DFT results

With PBE+D3, we obtain for hexagonal Li3P (+3% biaxial strain in the (0001) plane) a computed smallest direct gap of 2.127 eV.
Calculations on a sheet of WMoSe4 (-2.4% biaxial strain in its plane) with DFT (PBE) yield an electron affinity of 3.64 eV.